## ZB gallium arsenide, Sb replacing Ga, 1 out of 16
SevenNet-0+D3(BJ) (machine-learned potential) results
substitution energy: 1.3 eV

## LiUO3 (R3c), Hg substituting for Li, 1 in 8
GGA-PBEsol results
substitution energy: 4.2 eV